First-principles data

ordered Cd0.625Hg0.375S0.875Se0.125 (space group R3m) was studied in DFT-PBE, where its formation energy equals -0.4 eV per atom.